DFT results

Q: What does r2SCAN on r2SCAN+rVV10 geometries give for a surface Rh atom (bonded to 9 Rh, and to O of the adsorbate; 0.1 Å above the adsorbate-free surface's top heavy atom; one of 3 alike) beside adsorbed atomic O on bare Rh(111) (coverage 1.01 per nm²)?
A: The Bader effective charge of rhodium in the ground state is 0.19 e and the net Bader charge of the core-ionized rhodium atom, core-hole charge included is 0.05 e.